Within LDA, tetragonal Hf₂TiO₆ (P4₂/mnm, #136) is found to have a hole conductivity effective mass (directional harmonic mean) of 2.086 m0. triclinic Sc₅GeTe₅ (P-1, #2) was studied in r2SCAN+SOC, where its DOS within ~0.4 eV of EF equals 0.308 states/eV per atom. Within r2SCANh, monoclinic AlB₂N₃ (Pm, #6) is found to have a computed largest energy gap near the Fermi level of 4.571 eV and a computed HOMO-LUMO gap of 4.571 eV. Within PET-OMat-S (machine-learned potential), orthorhombic V₅Mo (Cmmm, #65) is found to have a cell volume per atom of 13.8 Å³ per atom. Within HSE, I at the Te position (site 2 of 2) in monoclinic Pb₄SnSe₂Te₃ (C2/m, #12) (1 in 9) is found to have a computed largest energy gap near the Fermi level of 0.643 eV and a computed HOMO-LUMO gap of 0.000 eV. Within LDA, tetragonal BaPdSi₃ (I4mm, #107) is found to have a DOS within ~0.2 eV of EF of 0.383 states/eV per atom. Na substituting for Au in A15 Ta3Au (Pm-3n) (1 in 8) was studied in r2SCAN+SOC, where its substitution energy equals 4.14 eV. Within HSE, a neutral vacant Al site in orthorhombic Ca₅Ag₂Al (Fmmm, #69) (32-atom cell, from the pure elements) (remark: doubtful: it includes the strain energy of another functional's geometry) is found to have a formation energy E_f of 1.08 eV. The (010) surface of InGaAl2P2Sb2 (Cm) (4.1 Å film) was studied in GGA-PBEsol, where its electron affinity (EA) equals 3.75 eV. Within GGA-PBEsol, the (100) facet of tetragonal InAlSe₂ (I4/mcm, #140) (8.1 Å film) is found to have a surface energy σ of 0.15 J/m². The (11-20) facet of rhombohedral KTiS₂ (R3m, #160) (7.1 Å film) was studied in HSE, where its valence band maximum below the vacuum level equals 2.57 eV. Within r²SCAN, a film, in (110) orientation, of Cs₂In₂As₂S (about 12 Å thick (on the ordered crystal's own axes), with Rb for the outermost Cs) is found to have an electron affinity (EA) of 2.31 eV. Ca2Cu2Si (C2/c) was studied in HSE, where its computed band-gap energy equals 0.00 eV. tetragonal In₃Ga₂As₂Sb₃ (I-4m2, #119) was studied in HISS, where its computed smallest valence-to-conduction band gap at the same k-point equals 0.475 eV and its hole conductivity effective mass (directional harmonic mean) equals 0.074 m0. Within HSE, the (010) facet of monoclinic K₂HgCl₄ (C2/m, #12) (4.2 Å film) is found to have a surface energy σ of 0.07 J/m². Within r2SCAN+rVV10, monoclinic TiMo₃S₅Se₃ (Cm, #8) is found to have a DOS within ~0.4 eV of EF of 0.295 states/eV per atom. tetragonal TiCoAl₂ (P4/mmm, #123) was studied in r²SCAN, where its DOS within ~0.4 eV of EF equals 0.679 states/eV per atom. The (001) surface of Pd2Ni (Immm) (12.2 Å film) was studied in r2SCAN+rVV10 (remark: doubtful: it includes the strain energy of another functional's geometry), where its surface energy σ equals 2.14 J/m². Hf at the Zr position in tetragonal Zr₂Fe₂In (P4/mbm, #127) (1 in 12) was studied in GGA-PBEsol, where its DOS within ~0.4 eV of EF equals 0.938 states/eV per atom, its electron spin polarization in an energy window around EF equals -19.30 %, its net μ_spin per cell equals 15.03 Bohr magnetons and its maximum local spin moment equals 1.561 Bohr magnetons. Within GGA-PBEsol, the (10-10) facet of trigonal Ti₅Co₇ (P-3m1, #164) (4.1 Å film) is found to have a DOS within ~0.2 eV of EF of 1.345 states/eV per atom, an electron spin polarization in an energy window around EF of -15.14 % and a maximum local spin moment of 0.854 Bohr magnetons. The (110) surface of MnPd2Sn (Fm-3m) (6.7 Å film) was studied in r2SCAN+rVV10, where its surface energy σ equals 1.36 J/m². The (100) facet of orthorhombic Ti₅Pd (Cmmm, #65) (6.6 Å film) was studied in r²SCAN, where its mean nearest-neighbour (NN) spacing equals 2.682 Å, its separation of the film's two opposite outermost atomic planes equals 4.411 Å and its minimum distance between any two atoms equals 2.553 Å. Within r2SCAN+SOC, the (0001) facet of rhombohedral Mg₂Sc₂Ag₃ (R-3m, #166) (21.3 Å film) is found to have a work function of 3.68 eV. Within v2-sregTM, Rh at the Ir position in Cu3Au-type NbIr₃ (1 in 24) is found to have a DOS within ~0.4 eV of EF of 0.426 states/eV per atom.